Calculated properties

According to PET-MAD-S 1.6+D3(BJ) (machine-learned potential), an orthorhombic In3PSb2(010) slab [Imm2] (6.7 Å film) has a specific surface energy of 0.62 J m⁻².

At the GGA-PBE level, a neutral vacant Li site (site 3 of 4) in trigonal ordered Na0.5Li0.5S [P3m1] (48-atom cell, from the pure elements) shows a formation energy E_f of 2.28 eV.